Formula  Symmetry  System  Functional  Remark  Substitution energy E_sub [eV]
rutile ruthenium oxide  -  Ir-for-Ru substitution (IrRu), 1 in 8  PET-OMAD-S (machine-learned potential)  -  0.65
dicopper antimonide  P4/nmm  Co-for-Cu substitution (CoCu) (12-fold site), under -1.5% of biaxial strain in the (001) plane, 1 in 16  r2SCAN+rVV10  doubtful: it includes the strain energy of another functional's geometry  0.14
ditantalum silicide  Ibam  Ge-for-Si substitution (GeSi), under -1% of biaxial strain in the (100) plane, 1 in 8  DFT (LDA)  -  0.80
MgCdSnSiO6  R3  Au-for-Mg substitution (AuMg), 1 in 4  DFT (PBE)  doubtful: it includes the strain energy of another functional's geometry  7.87
GaAlAs2  P-4m2  Sn-for-Al substitution (SnAl), under +2% of biaxial strain in the (001) plane, 1 in 8  PBE+D3(BJ)  -  1.52
SnGeSi3  R3m  Sb-for-Sn substitution (SbSn) (site 2 of 2), 1 in 6  r2SCAN+rVV10+SOC  doubtful: it includes the strain energy of another functional's geometry  0.69
sodium hydrogen fluoride  R-3m  Li-for-Na substitution (LiNa), 1 in 8  DFT (PBE)  -  -0.05
B3 aluminum monophosphide  -  As-for-P substitution (AsP), 1 in 27  DFT (PBEsol)  doubtful: it includes the strain energy of another functional's geometry  0.33
LiAgTa2O6  R3  Cu-for-Ag substitution (CuAg), 1 in 4  DFT (PBEsol)  doubtful  -0.14
silver(I) sulfide  Cmcm  N-for-S substitution (NS), 1 in 8  DFT (PBE)  -  3.33
cubic LuCu5  -  Pt-for-Cu substitution (PtCu) (6-fold site), 1 in 20  r2SCAN+SOC  doubtful: it includes the strain energy of another functional's geometry  -1.24
Hf3Se5S  -  Te substituting for S in a sheet, 1 in 4  DFT (PBEsol)  -  1.27
Co3S4  I41/amd  Fe substituting for Co (6-fold site), 1 in 12  PET-OMat-S (machine-learned potential)  doubtful: the cells may differ in a second way, such as a distortion that only some of them made, so their differences needn't come from the stated change  0.12
Cd2SSe  P1  P-for-S substitution (PS) (site 1 of 3), 1 in 6  vdW-DF  doubtful: it includes the strain energy of another functional's geometry  2.42
CoCuAl2  P4/mmm  Si-for-Al substitution (SiAl), 1 in 16  DFT (r2SCAN)  doubtful: it includes the strain energy of another functional's geometry  -0.22
Ge6Si  P1  Ga-for-Ge substitution (GaGe) (site 1 of 12), 1 in 24  DFT (LDA)  doubtful  0.23
Ga2AlSb3  P3m1  Hg substituting for Al (site 1 of 2), 1 in 6  DFT (PBE)  -  0.89
6H-carborundum  P63mc  P-for-C substitution (PC) (site 2 of 3), 1 in 24  MACE-MPA-0 (machine-learned potential)  -  2.29
B1 zirconium(III) nitride  -  B-for-N substitution (BN), 1 in 16  DFT (r2SCAN)  doubtful  2.14
hcp hafnium metal  -  substitutional Zr dopant (ZrHf), 1 in 36  DFT (PBEsol)  -  0.00
alpha-cadmium indium selenide  -  P-for-Se substitution (PSe), 1 in 16  MACE-MPA-0+D3(BJ) (machine-learned potential)  -  1.74
HfTi2C3  P-3m1  Na substituting for Hf, 1 in 4  TPSS  doubtful: it includes the strain energy of another functional's geometry  7.27
Cu2HfP2  P-3m1  Te-for-P substitution (TeP), 1 in 12  MACE-MPA-0 (machine-learned potential)  -  0.98
metallic silver  Fm-3m  substitutional Pd dopant (PdAg), 1 in 27  DFT (PBE)  -  -0.16